DFT results

surface-bound AlCl on the (111) facet of nickel, 0.85 nm² cell by optB88-vdW//rev-vdW-DF2 (remark: not checked against measurements; lies above a mixture of thinner and denser layers in rev-vdW-DF2) -> mean adsorption energy per adsorbate at 2.4 per nm² (negative values mean binding) -2.93 eV
methylated a-SiO2 representing SiOCH, with surface densities of 2.8 nm⁻² for Si-CH3 and 1.4 nm⁻² for OH, reaction O-H* + Ru(C6H6)(chd) → O-Ru(chd)(C6H6·H)* (Ru(C6H6)(chd) = (benzene)(1,3-cyclohexadiene)ruthenium), 1.45 nm² cell, gas at 10 Pa by transition-state theory on optB88-vdW//r2SCAN+rVV10 (remark: r2SCAN+rVV10 missed its lab check on sticking probabilities; a higher saddle may lie on the way; a lower path may exist; one patch of a glass that a learned potential made; the slab may have a lower form; with estimated vibrations) -> log10 of the forward rate constant from the adsorbed state (s⁻¹) at 250 °C -1.4
isolated N⁰–Ag⁰ atom pair, lowest electronic state found, relative to the separate atoms by scalar-relativistic r2SCAN (remark: not checked against measurements) -> interatomic potential at 0.15 Å 10780.6 eV, interatomic potential at 0.2 Å 6307.2 eV, interatomic potential at 0.25 Å 3937.4 eV, interatomic potential at 0.3 Å 2570.6 eV, interatomic potential at 0.35 Å 1754.9 eV, interatomic potential at 0.4 Å 1248.4 eV
amorphous In-Ga-Zn-O (In:Ga:Zn = 2:1:1), Zn atom (bonded to 4 O and 1 H; to 4 O without the defect; 1.95 Å from the defect) at interstitial H (charge -1; as H on metal; nearest metals In at 1.8 Å, Zn at 2.0 Å, In at 2.8 Å, In at 2.9 Å and Ga at 2.9 Å) by LAK on r2SCAN geometries (remark: such values missed their lab check; a learned potential made the glass; usually not the lowest form at this charge) -> ⁶⁷Zn quadrupolar coupling constant C_Q -33.0 MHz
clean NiSi(010) slab (Miller indices referred to the Pnma cell with b shortest), Si atom (in Br3Si; bonded to 3 Br, and to Si of the surface) of reacted SiBr4 (split into Br3Si (on Ni and Si) and Br (on Si)), coverage 0.89 per nm² by r2SCAN ΔSCF on r2SCAN+rVV10 geometries (remark: its lab check passed, but had no case like this; the thin slab distorts; the surface is metastable, as it has a lower form; other products may be lower) -> silicon 2p3/2 electron binding energy below the Fermi level after calibration against a single experimental peak 101.74 eV, Si 2p3/2 BE shift from the substrate signal 2.18 eV, Si 2p3/2 BE shift from the substrate line (initial-state part only) 1.57 eV, final-state contribution to the Si 2p3/2 core-level shift relative to the substrate peak 0.61 eV
isolated V⁰–Au⁰ atom pair, lowest electronic state found, classical scattering by the repulsive part of the potential, by centre-of-mass energy by scalar-relativistic PBE0 (remark: not checked against measurements) -> transport cross section at 100 eV 4.33 Å², transport cross section at 300 eV 2.77 Å², transport cross section at 1000 eV 1.58 Å², transport cross section at 3000 eV 0.856 Å²
monoclinic HfO2 in P2_1/c, monoclinic, F_O–N_i, in its lowest form at each charge by DFT-r2SCAN (remark: the pair may not be bound; not checked against measurements) -> triple donor level (+3/+2) above Ev 1.05 eV, pressure coefficient of the (+3/+2) transition level relative to the valence band maximum -14 meV/GPa, pressure coefficient of the energy separation from the (+3/+2) level up to the CBM 20 meV/GPa
tetragonal (P42/nmc) Hf0.5Zr0.5O2 with Gd on 12.5% of the cation sites, Ce on 6.25% of the cation sites and compensating vacancies on 3.12% of the O sites, stress-free, one quasi-random Hf13Zr13Gd4Ce2O62 cell by DFT-HSE06 (remark: not checked against measurements; the tetragonal cell is distorted, and is tetragonal only on average; nearer to cubic than to tetragonal; 4f levels left out) -> calculated band gap (counting any defect levels) 3.93 eV
clean (100)-oriented TiN surface, tricarbonyl(trimethylenemethane)ruthenium adsorbed on a full inhibitor layer of butanethiol (bound by BuSH → C4H9S* + ½ H2; 5.6 per nm²), less one molecule per cell,, 1.78 nm² cell by transition-state theory on optB88-vdW//r2SCAN+rVV10 (remark: not checked against measurements; the reference layer relaxed to a lower form; with estimated vibrations) -> decadic logarithm of the molecular desorption rate constant in s⁻¹ at 150 °C 11.7, decadic logarithm of the molecular desorption rate constant in s⁻¹ at 250 °C 12.8
fluorine incorporated in place of oxygen in the amorphous InGaZnO4 network, at an O site originally bonded to Ga at 1.93 Å, Zn at 1.95 Å, Ga at 1.97 Å by HSE06 (relaxed in HSE06) (remark: a learned potential made the glass; not checked against measurements; one site in one model; includes a lasting rearrangement of the glass) -> transition level (+1/-1) below Ec -0.97 eV
boron-doped wurtzite Al0.67Sc0.33N (16.7% of cation sites), (0001) film at -3% biaxial strain, one quasi-random Al24Sc16B8N48 cell, uniform polarization reversal through the layered hexagonal structure by DFT-r2SCAN -> spontaneous polarization Ps (half the switched charge along c) 119.2 μC/cm²
near-interface O vacancy in Al2O3/Al0.25Ga0.75N(0001), 0.8 Å into the amorphous Al2O3 from interface 1, the Ga face, (0001), of Al0.25Ga0.75N against Al2O3, at a site bonded to 2 Al + 1 Ga by HISS (remark: one site in one model; shallow levels aren't counted; a nearby site is lower; a lower state of another sort isn't counted; a lower structure may be missing) -> stable charge state at the VBM of Al0.25Ga0.75N 2 e, stable defect charge state at EF = EC of Al0.25Ga0.75N 0.00 e
first transition state in the aqueous cleavage of the Si-Si bond of SiH-Si under the dimer of a nine-atom cage cut from Si(100) and capped with H (a cluster model of silicon) by F⁻, 3 further explicit waters, etchant at 1 mol/L, direct path with no adduct; at this point: Si-F forms and Si-Si breaks by ωB97M-V/SMD//B3LYP-D4 -> Si-Si Wiberg bond order (bond to the leaving group) 0.18, partial charge on the central Si from IAO population analysis 0.67 e, leaving-silicon IAO charge -0.28 e, Si-F Wiberg bond order (forming bond) 0.56
CH2CHC adsorbed on Co(0001) by rev-vdW-DF2 -> sum of net atomic Bader charges over the adsorbate -0.73 e, work function shift on adsorption at 1 adsorbate per 0.85 nm² -0.54 eV, largest harmonic frequency of the adsorbed species 3039 cm⁻¹
two H trapped at one O vacancy in amorphous In–Ga–Zn–O with an In:Ga:Zn cation ratio of 1:1:4, mean over sites by HISS + transition-state theory with r2SCAN prefactors (remark: a learned potential made the glass; not checked against measurements) -> log10(k/s⁻¹) of the lowest-barrier metal-to-metal H hop at 100 °C, q = 0 1.6, log10(k/s⁻¹) of the lowest-barrier metal-to-metal H hop at 250 °C, q = 0 4.8, log10(k/s⁻¹) of the lowest-barrier metal-to-metal H hop at 400 °C, q = 0 6.5
gas-phase dissociative electron attachment e⁻ + Me-amd → CH3NCNCH3⁻ + CH3, parent molecule: the neutral radical of the N,N'-dimethylacetamidinato ligand by CCSD(T)//ωB97X-D3(BJ) (remark: not checked against measurements) -> thermodynamic energy threshold E_thr at 0 K 1.64 eV
Ga-Zn-O in the amorphous phase (Ga:Zn at. ratio 1:2), Zn atom (bonded to 4 O; 3.42 Å from the defect) at an O vacancy holding one H (charge +1; as H on metal; the missing O was bonded to 1 Ga and 3 Zn; nearest metals Ga at 1.8 Å, Zn at 1.9 Å, Zn at 2.4 Å, Zn at 3.0 Å and Zn at 3.2 Å) by DFT-r2SCAN (remark: not checked against measurements; a learned potential made the glass; without the cell's charged background, about 0.2 eV higher per unit of positive charge; with the core hole its sign may differ) -> Zn 1s XPS binding energy shift (initial-state approximation) referenced to the mean of all Zn sites in the defect-free film 0.11 eV, change in the atom's initial-state Zn 1s binding energy on introducing the defect 0.24 eV
surface dissociation step CH3CH2CH* + * → CH3CH2C* + H* on Co/Si-terminated CoSi(100) by r2SCAN+rVV10//rev-vdW-DF2 (remark: the same calculation in rev-vdW-DF2 missed its lab check; the slab's lower magnetic state isn't used) -> Ea from the adsorbed reactant 0.73 eV
6-atom Mo cluster on bare C54-TiSi2(001), unreacted with the surface by DFT-PBEsol (remark: the same calculation in r2SCAN+rVV10 missed its lab check; rests on an intact structure that is metastable against reacting with the surface; the thin slab distorts; the surface is metastable, as it has a lower form) -> energy of the heaped or upright form less the flat-lying form -0.12 eV
corundum-type Ga2O3, Ge_Ga by r2SCAN with HSE06 band edges (remark: this method missed its lab check) -> most positive thermodynamically stable charge state 1 e, minimum stable charge state 0.00 e
polar orthorhombic (Pca21) HfO2 with Te on 12.5% of the cation sites, stress-free, one quasi-random Hf28Te4O64 cell by DFT (LDA) (remark: not checked against measurements) -> Hill bulk modulus, BH 222 GPa, shear modulus (Voigt–Reuss–Hill average) 110 GPa
HiPr-amd adsorbed on Cu(111), HiPr-amd: N,N'-diisopropylacetamidine by r2SCAN+rVV10//rev-vdW-DF2 (remark: the same calculation in rev-vdW-DF2 missed its lab check) -> E_ads (negative if bound) -1.36 eV, energy of formation from CH4(g), NH3(g) and H2(g) 6.24 eV
TaI4 adsorbed on Si-terminated TaSi2(10-12) by rev-vdW-DF2 -> ΔZPE of adsorption 0.01 eV, sum of net atomic Bader charges over the adsorbate -0.55 e, work function shift on adsorption at 1 adsorbate per 1.53 nm² -0.06 eV, largest harmonic frequency of the adsorbed species 149 cm⁻¹
bare CoSi2(111), ending in a Si-Co-Si trilayer, surface Co atom (bonded to 7 Si, and to C of the adsorbate; 0.2 Å below the adsorbate-free surface's top heavy atom; one of 2 alike) beside reacted Co2(CO)8 (split into 2 × C4CoO4 (on Co and Si)), coverage 0.91 per nm² by RPBE ΔSCF on r2SCAN+rVV10 geometries (remark: its lab check passed, but had no case like this; other products may be lower) -> Co 2p3/2 BE shift from the substrate signal 0.31 eV
A15 Mo3Ga in Pm-3n, cubic, r2SCAN structure by LAK + Boltzmann transport with a constant mean free path (remark: the same calculation in r2SCAN missed its lab check) -> apparent carrier concentration from the magnitude of the mean Hall coefficient at 295 K 2.78 ×10²² cm⁻³, Hall mobility at 295 K divided by the mean free path in nm 1.72 cm²/(V s)
bare Ru(0001), (cyclopentadienyl)tris(dimethylamido)hafnium adsorbed on a full inhibitor layer of butylphosphonic acid (bound by BuPO3H2 → PC4H10O3* + ½ H2; 5.7 per nm²), 1.57 nm² cell by optB88-vdW//r2SCAN+rVV10 (remark: not checked against measurements; the reference layer relaxed to a lower form) -> molecular adsorption energy, E(surface + molecule) − E(surface) − E(molecule) -0.87 eV
the sublimation 2 ZnCl2(s) → Zn2Cl4(g), layered structure, space group P42/nmc, 2 formula units per primitive cell by r2SCAN+rVV10//rev-vdW-DF2 (remark: the same calculation in rev-vdW-DF2 missed its lab check on differences between like compounds) -> magnitude of the static lattice energy (vibrations neglected) 219.4 kJ/mol, ΔH_subl at T = 298 K 214.5 kJ/mol
antipolar orthorhombic (Pbca) ZrO2 doped with 3.12 cat.% Ba, charge-compensated by oxygen vacancies on 1.56% of the O sites, clamped to the polar phase's (001) plane at -3% biaxial strain, in its own lowest orientation, one quasi-random Zr31BaO63 cell by r2SCAN+rVV10 (remark: not checked against measurements) -> energy relative to the polar o-phase (Pca2_1) film -84.2 meV per formula unit
Nb on Al(100) in pseudomorphic registry by r2SCAN+rVV10 -> biaxial misfit strain relative to the film's own bcc (100) plane (tensile positive) -14.4 %, biaxial strain ε vs. fcc (100) at equal volume per atom (tensile > 0) -3.9 %
isolated W atom on defective free-standing ML 1T-PtSe2 (one V_Se, upper Se sublayer) by HSE06+rVV10 on r2SCAN+rVV10 geometries (remark: the same calculation in r2SCAN+rVV10 missed its lab check; may not be converged) -> relative energy of the permeation transition state (reference: isolated atom) -2.35 eV
otherwise hydrogen-covered silicon (110) face, band of the symmetric N-H stretch of NH2 bonded to Si (one mode per cell) at the reacting site after the step NH3(g) → NH2* + H* (at two bonded surface atoms (bare Si and bare Si)), 1.3 nm² cell by rev-vdW-DF2 (remark: the product may have lower forms) -> wave number (harmonic) 3390 cm⁻¹
tetragonal PbTiO3 in P4mm, tetragonal, Mg_Pb by DD-RSH-CAM -> shortest Mg–O bond length, q = 0 1.99 angstrom, off-center displacement of Mg (charge state 0) 0.82 angstrom